DFT results

## an extra Co atom in amorphous La2Hf2O7, charge -1, Fermi level at mid-gap, mean over cells' lowest sites
HSE06 on r2SCAN geometries results
remark: not checked against measurements; a learned potential made the glass; an electronic state is unsure
solution energy (against a free Co atom): 0.65 eV

## hafnium oxide (HfO2) (No. 29), nitrogen–hydrogen defect pair (N_O–H_i), charge +1, spin 1/2, on the O site with 3 Hf at a mean 2.10 Å, about C1 symmetry, nucleus: Hf with 6 O at 2.03 to 2.25 Å and 1 N at 2.22 Å, 2.22 Å from the atom with the most spin
HSE06 results
remark: this charge is never the stable one; the electron may be partly the host's own
net spin on the atom (in its Voronoi cell): -0.005 electrons
net d spin on the atom (in its PAW sphere): -0.007 electrons

## aqueous-phase [Cr(C6H4O2)2(H2O)2]−, octahedral, quartet, ligand bound by 4 phenolic O; ligand, in any protonation state: catecholate
B3LYP-D4/C-PCM with no outer waters results
O-H bond length of the most positive H: 0.972 Å
zero-point energy: 587.4 kJ/mol
coordination number of Cr: 6

## hydroxylated hexagonal La2O3(0001), with 10.0 OH per nm², Cl atom (bonded to Hf, and to 2 La of the surface) of intact adsorbed HfCl4, coverage 0.83 per nm²
r2SCAN ΔSCF on r2SCAN+rVV10 geometries results
remark: not checked against measurements; one of several forms of this termination; the surface is metastable, as it has a lower form; a bond of the surface opens
initial-state part of the Cl 2p3/2 shift (relative to Cl bonded to Hf in gaseous HfCl4): -2.71 eV